Computed values

LaAgCu4 [F-43m] was studied in PBEsol, where its E_f equals -0.2 eV/atom.

BiInO4 [Cmcm] was studied in WC, where its E_f equals -0.9 eV/atom.